Computed values

| formula | symmetry | method | result |
|---|---|---|---|
| YCo$_2$GeN | Cmcm | r²SCAN | absolute value of the nuclear quadrupole coupling constant of nitrogen 0.232 MHz; highest-frequency N NQR line 0.224 MHz |
| LiHo$_3$Ge$_2$O$_8$F$_2$ | C2/c | r²SCAN | absolute value of the nuclear quadrupole coupling constant of germanium 34.2 MHz; highest-frequency Ge NQR line 5.61 MHz; principal component of the electric field gradient at the fluorine site 3.60 ×10²¹ V/m²; (V$_{xx}$ − V$_{yy}$)/V$_{zz}$ at the F site 0.71 |
| Y10Al3Bi3 | P-62m | r²SCAN | absolute value of the nuclear quadrupole coupling constant of bismuth 253 MHz; highest-frequency Bi NQR line 42.0 MHz |
| CoMoPoO$_6$ | P2$_1$2$_1$2 | r2SCAN+U+rVV10 | absolute value of the nuclear quadrupole coupling constant of molybdenum 6.00 MHz; highest-frequency Mo NQR line 1.79 MHz; principal component of the electric field gradient at the polonium site 75.4 ×10²¹ V/m²; (V$_{xx}$ − V$_{yy}$)/V$_{zz}$ at the Po site 0.97 |
| Ti$_4$Ta$_2$Nb | P-1 | r²SCAN | absolute value of the nuclear quadrupole coupling constant of niobium 27.0 MHz; highest-frequency Nb NQR line 4.44 MHz |
| ThRuSi$_3$ | I4mm | r²SCAN | absolute value of the nuclear quadrupole coupling constant of ruthenium 59.6 MHz; highest-frequency Ru NQR line 17.9 MHz |
| PtHI | Ama2 | r2SCAN+rVV10 | absolute value of the nuclear quadrupole coupling constant of iodine 902 MHz; highest-frequency I NQR line 263 MHz |
| C$_6$H$_4$BClF$_3$NO$_2$ | C2/c | r2SCAN+rVV10 | absolute value of the nuclear quadrupole coupling constant of nitrogen 4.08 MHz; highest-frequency N NQR line 3.16 MHz; principal component of the electric field gradient at the chlorine site 34.5 ×10²¹ V/m²; (V$_{xx}$ − V$_{yy}$)/V$_{zz}$ at the Cl site 0.19; absolute value of the nuclear quadrupole coupling constant of chlorine 68.2 MHz; highest-frequency Cl NQR line 34.3 MHz |
| Li$_2$EuSiS$_4$ | I-42m | r²SCAN | absolute value of the nuclear quadrupole coupling constant of europium 60.6 MHz; highest-frequency Eu NQR line 18.2 MHz; principal component of the electric field gradient at the silicon site 0.36 ×10²¹ V/m²; (V$_{xx}$ − V$_{yy}$)/V$_{zz}$ at the Si site 0.00; principal component of the electric field gradient at the sulfur site 10.3 ×10²¹ V/m²; (V$_{xx}$ − V$_{yy}$)/V$_{zz}$ at the S site 0.20 |
| CaLuCuSe$_3$ | Cmcm | r²SCAN | absolute value of the nuclear quadrupole coupling constant of lutetium 367 MHz; highest-frequency Lu NQR line 78.5 MHz; principal component of the electric field gradient at the copper site 1.30 ×10²¹ V/m²; (V$_{xx}$ − V$_{yy}$)/V$_{zz}$ at the Cu site 0.28; absolute value of the nuclear quadrupole coupling constant of copper 6.89 MHz; highest-frequency Cu NQR line 3.49 MHz |
| SrCaAgGa | Amm2 | r²SCAN | absolute value of the nuclear quadrupole coupling constant of gallium 22.7 MHz; highest-frequency Ga NQR line 11.6 MHz |
| scandium monogermanide | Pnma | r²SCAN | absolute value of the nuclear quadrupole coupling constant of germanium 40.2 MHz; highest-frequency Ge NQR line 6.70 MHz |
| Sr3LaMnCrO8 | Amm2 | r2SCAN+U | absolute value of the nuclear quadrupole coupling constant of manganese 5.56 MHz; highest-frequency Mn NQR line 1.62 MHz; principal component of the electric field gradient at the chromium site 0.31 ×10²¹ V/m²; (V$_{xx}$ − V$_{yy}$)/V$_{zz}$ at the Cr site 0.78; absolute value of the nuclear quadrupole coupling constant of chromium 1.11 MHz; highest-frequency Cr NQR line 0.607 MHz |
| Be$_2$(BO$_3$)F | R-3c | r²SCAN | absolute value of the nuclear quadrupole coupling constant of boron 2.56 MHz; highest-frequency B NQR line 1.28 MHz; principal component of the electric field gradient at the oxygen site 6.20 ×10²¹ V/m²; (V$_{xx}$ − V$_{yy}$)/V$_{zz}$ at the O site 0.63; absolute value of the nuclear quadrupole coupling constant of oxygen 3.84 MHz; highest-frequency O NQR line 1.08 MHz |
| MgZnPbAs$_2$ | P3m1 | r²SCAN | absolute value of the nuclear quadrupole coupling constant of zinc 7.47 MHz; highest-frequency Zn NQR line 2.24 MHz; principal component of the electric field gradient at the lead site 1.77 ×10²¹ V/m²; (V$_{xx}$ − V$_{yy}$)/V$_{zz}$ at the Pb site 0.00 |
| SrPtAl | Pbcm | r²SCAN | absolute value of the nuclear quadrupole coupling constant of aluminum 7.48 MHz; highest-frequency Al NQR line 2.19 MHz |
| Cm2GeCl2 | P-3m1 | r2SCAN+rVV10 | absolute value of the nuclear quadrupole coupling constant of chlorine 3.82 MHz; highest-frequency Cl NQR line 1.91 MHz |
| ZrVRh$_6$ | P4/mmm | r²SCAN | absolute value of the nuclear quadrupole coupling constant of vanadium 0.393 MHz; highest-frequency V NQR line 0.084 MHz |
| InAlTe3 | Cc | r2SCAN+rVV10 | absolute value of the nuclear quadrupole coupling constant of aluminum 5.76 MHz; highest-frequency Al NQR line 1.71 MHz |
| CaNiAl$_4$ | Cmcm | r²SCAN | absolute value of the nuclear quadrupole coupling constant of nickel 6.03 MHz; highest-frequency Ni NQR line 3.39 MHz |
| Ba$_2$MgAg$_3$As$_4$ | P-4m2 | r²SCAN | absolute value of the nuclear quadrupole coupling constant of magnesium 0.378 MHz; highest-frequency Mg NQR line 0.113 MHz |
| Zr3NiPt2ZnGa2 | Amm2 | r²SCAN | absolute value of the nuclear quadrupole coupling constant of zinc 4.53 MHz; highest-frequency Zn NQR line 1.21 MHz; principal component of the electric field gradient at the gallium site -2.76 ×10²¹ V/m²; (V$_{xx}$ − V$_{yy}$)/V$_{zz}$ at the Ga site 0.55; absolute value of the nuclear quadrupole coupling constant of gallium 11.4 MHz; highest-frequency Ga NQR line 5.98 MHz |
| BaAc$_2$BeS$_5$ | I4/mcm | r²SCAN | absolute value of the nuclear quadrupole coupling constant of beryllium 0.096 MHz; highest-frequency Be NQR line 0.048 MHz; principal component of the electric field gradient at the actinium site -10.8 ×10²¹ V/m²; (V$_{xx}$ − V$_{yy}$)/V$_{zz}$ at the Ac site 0.75 |
| NiMnAsO$_6$ | P-31c | r2SCAN+U | absolute value of the nuclear quadrupole coupling constant of manganese 12.0 MHz; highest-frequency Mn NQR line 3.59 MHz; principal component of the electric field gradient at the arsenic site 1.99 ×10²¹ V/m²; (V$_{xx}$ − V$_{yy}$)/V$_{zz}$ at the As site 0.00; absolute value of the nuclear quadrupole coupling constant of arsenic 15.0 MHz; highest-frequency As NQR line 7.48 MHz |